[DFT (r2SCAN)] ScZrTi2As2 [I4mm]: median-to-maximum ratio of the plasma frequencies along the three principal axes = 0.98, solar absorptance αs (flat surface) = 46 %, luminous transmittance in daylight (200 nm film) = 0.00 %, negative of the ratio of the real to the imaginary part of the permittivity at 555 nm = 0.00, R(555 nm) = 50 %, absolute reflectance anisotropy between polarizations at 555 nm = 4 points